When ScPd2Ga (P6_3/mmc, #194) is calculated with r2SCAN, the lattice constant a is 4.273 Å, the lattice constant c is 8.582 Å, the density is 8.014 g/cm³ and the mean distance to the nearest neighbour is 2.641 Å.
We ran r2SCAN on AgAl3 (Cmcm, #63) and found that its volume is 16.3 Å³ per atom.
We ran r2SCAN on ordered ZnS0.25Se0.75 (P3m1, #156) and found that its formation energy is -0.87 eV per atom.
We ran PET-OMat-S (machine-learned potential) on zinc-blende ZnSe (F-43m) (+2.25% shear strain between [110] and [001]) and found that its energy relative to the unstrained cell is 1.452 meV/atom and its shear stress is 0.863 GPa.
When CsMg4Sb3 (P4/mmm, #123) is calculated with vdW-DF3-opt1, the formation energy is -0.55 eV per atom.
When VSn2I6 (C2/m, #12) is calculated with LDA, the largest spin moment on one atom is 2.497 μB and the hole mass (harmonic mean over directions) is 0.861 m_e.
We ran r2SCAN on Na2CdGeS4 (I-42m, #121) and found that its theoretical band gap is 2.80 eV.
When ordered Ga0.2Al0.8P0.8Sb0.2 (R3m, #160) is calculated with GFN1-xTB (tight binding), the volume is 22.2 Å³ per atom.
When CsPt2Se3 (R-3m, #166) is calculated with LDA, the formation energy is -0.65 eV per atom.
When ordered Sc1.5Ga0.5YN3 (P3m1, #156) (on the lattice of Sc3In2GaN6) is calculated with HSE06, the theoretical smallest direct gap is 3.573 eV.
We ran r2SCAN on K4Na2AsBi (P-6m2, #187) and found that its hole mass (harmonic mean over directions) is 0.428 m_e.
We ran PBEsol+D3(BJ) on ordered Cs0.5K0.5Li2As0.5P0.5 (Pmm2, #25) and found that its shear modulus (Hill average) is 14.68 GPa, its Young's modulus (Hill average) is 36.92 GPa, its Poisson's ratio (Hill average) is 0.257, its longitudinal speed of sound in a polycrystal is 3.978 km/s and its transverse speed of sound in a polycrystal is 2.274 km/s.
When Cd3AlB8 (P6/mmm, #191) is calculated with PBEsol, the lowest optical phonon at the zone centre (negative if imaginary) is -69.93 cm⁻¹.
We ran RPA@r²SCAN on YZrP2 (R-3m, #166) and found that its formation energy is -1.65 eV per atom.
When RbBeAs (P-6m2, #187) is calculated with DD-RSH-CAM, the theoretical band gap is 1.68 eV.
We ran BEEF-vdW on HfSnPtSe3S3 (P1, #1) and found that its volume is 26.1 Å³ per atom.
We ran r²SCAN+SOC on ordered Zr0.25Ti0.75Sb0.5P0.5 (P3m1, #156) and found that its volume is 18.8 Å³ per atom.
When CuZn2Si (Pmm2, #25) is calculated with LDA, the density of states within about 0.2 eV of the Fermi level is 0.295 states/eV per atom and the mean Fermi velocity is 9.501 10⁵ m/s.
We ran vdW-DF on Cs2MoO2S2 (C2/c, #15) (-2.4% biaxial strain in the (001) plane) and found that its theoretical smallest direct gap is 2.263 eV.
We ran r²SCAN+D3(BJ) on AsSeCl (P3m1, #156) and found that its lowest optical phonon at the zone centre (negative if imaginary) is 93.60 cm⁻¹.
We ran BEEF-vdW on Pb2AlNbO6 (P4/mmm, #123) and found that its formation energy is -2.20 eV per atom.
When AuCuHgGeS4 (I-4) (on the lattice of AuCuHgSiS4) is calculated with rSCAN (remark: doubtful: the gap is so narrow that the bands may be crossed or inverted), the theoretical band gap is 0.07 eV.
When V3TaN (Pm-3m, #221) is calculated with PBEsol, the lowest optical phonon at the zone centre (negative if imaginary) is 174.1 cm⁻¹.
When Ba2Ni3Ga (Pmm2, #25) is calculated with HISS, the density of states within about 0.2 eV of the Fermi level is 0.416 states/eV per atom.
We ran PET-OMat-S+D3(BJ) (machine-learned potential) on Cd4Zn3S5Te2 (R3m, #160) and found that its shear modulus (Hill average) is 16.60 GPa, its Young's modulus (Hill average) is 45.18 GPa, its elastic constant C11 is 74.71 GPa, its elastic constant C12 is 38.91 GPa, its elastic constant C13 is 39.44 GPa and its elastic constant C33 is 108.7 GPa.
We ran HSE06 on HfNbPd4 (Pmmm, #47) and found that its theoretical band gap is 0.00 eV.
We ran r2SCAN on Sr2CaPd3Si6 (C2/m, #12) (remark: doubtful: it relaxed to a cell whose proportions differ from the given one's by over 8%) and found that its volume is 20.3 Å³ per atom.
When AuInTeSe (P1) is calculated with r2SCAN, the mean distance from Se to its 3 nearest neighbours is 2.621 Å.
We ran PBEsol on ZrNb2W (P4/mmm, #123) and found that its resistivity times mean free path, ρλ (mean over directions) is 6.197 10⁻¹⁶ Ω m², its resistivity times mean free path, ρλ (in the basal plane) is 5.415 10⁻¹⁶ Ω m², its resistivity times mean free path, ρλ (along c) is 8.713 10⁻¹⁶ Ω m², its Poisson's ratio (Hill average) is 0.419, its longitudinal speed of sound in a polycrystal is 4.372 km/s and its transverse speed of sound in a polycrystal is 1.630 km/s.
When Ti2Zr2N3 (C2/m) (on the lattice of Ti2V2N3) is calculated with r2SCAN, the resistivity at 300 K is 21.7 μΩ cm.
We ran PET-OMAD-S (machine-learned potential) on B1 hafnium carbide (+1% biaxial strain in the (111) plane) and found that its energy relative to the unstrained cell is 3.278 meV/atom and its mean in-plane stress, positive in tension is 4.258 GPa.
We ran HSE06 on ordered Cd0.25Hg0.25Zn0.5S (P-42m, #111) (remark: without LO-TO splitting) and found that its highest zone-center phonon frequency is 304 cm⁻¹.